{"formula": "SiH3SiHSiH3 adsorbed at 4.0 N(CH3)2 nm⁻² precoverage on the Si-terminated tetragonal WSi2(112) surface", "case": "1.24 nm² cell", "xc": "rev-vdW-DF2", "shortest bond from adsorbate Si to surface Si [Å]": 2.40, "longest Si-H bond length within the adsorbate [Å]": 1.50, "longest Si-Si bond length within the adsorbate [Å]": 2.37}
{"formula": "SiHCl2 adsorbed on Si-terminated tetragonal MoSi2(112) precovered with 9.7 CO per nm²", "case": "1.24 nm² cell", "xc": "rev-vdW-DF2", "remark": "the surface itself rearranges; the layer rearranges into a higher form than its reference, and a lower one may exist; an adsorbed state may be short-lived; the layer has a lower arrangement that the search missed; may include a further rebuilding of the surface", "shortest bond from adsorbate Si to surface Si [Å]": 2.39, "longest Cl-Si bond length within the adsorbate [Å]": 2.08, "Si-H bond length within the adsorbate [Å]": 1.49}